(11-20) trigonal CdBeSeTe surface (#156), 6.2 Å film
functional: PBE
conduction band minimum below the vacuum level: 3.74 eV

(10-10) hexagonal GaNbC2 surface (#186), 5.9 Å film
functional: PBEsol
conduction band minimum below the vacuum level: 2.99 eV

rock-salt RbBr (Fm-3m), (110) surface, 4.8 Å film
functional: PBE0@PBE
conduction band minimum below the vacuum level: 1.09 eV

(001) rocksalt YN surface, 9.7 Å film
functional: RPBE
conduction band minimum below the vacuum level: 2.68 eV

Bi2Te2S, sheet
functional: HSE06
conduction band minimum below the vacuum level: 4.45 eV

rhombohedral Bi2Te3, sheet, 1 layer
functional: LDA
conduction band minimum below the vacuum level: 4.46 eV
measured: Bi2Te3 (R-3m): electron affinity = 5.2 eV

In2Ga2PAs3 (Cm), (010) surface, 6.2 Å film
functional: PW91
conduction band minimum below the vacuum level: 4.62 eV

GaAs, (10-10) film, about 10 Å thick, with Sb for the outermost As
functional: HSE06@PBE
remark: doubtful: the step to a band edge, which was taken from another method's bands, may not hold here
conduction band minimum below the vacuum level: 3.60 eV

In3Ga3Se2STe3, sheet
functional: HSE06
remark: doubtful
conduction band minimum below the vacuum level: 4.11 eV

(10-10) wurtzite CuCl surface (#186), 10.0 Å film
functional: PBEsol
conduction band minimum below the vacuum level: 4.23 eV

(11-20) hexagonal ZrBeSi surface (#194), 7.4 Å film
functional: PBE
remark: doubtful: the k-points may have missed a band edge, or a crossing of bands
conduction band minimum below the vacuum level: 4.46 eV

alpha-SnO, sheet, 1 layer
functional: PBEsol
conduction band minimum below the vacuum level: 2.51 eV
measured: SnO (P4/nmm): electron affinity = 3.8 eV (printed film about 4 nm thick, UPS)